First-principles data

[DFT-HSE06] AgMgY₂ (P4/mmm, tetragonal): enthalpy of formation = -0.2 eV/atom
[DFT-r2SCAN] Co₃VZn₂ (P4/mmm, tetragonal): enthalpy of formation = 0.0 eV/atom
[DFT-PBEsol] AgLaOS (Cmme, orthorhombic): enthalpy of formation = -2.1 eV/atom
[r2SCAN-L] Cd₂Hg₂S₅Sn (Imm2, orthorhombic): enthalpy of formation = -0.4 eV/atom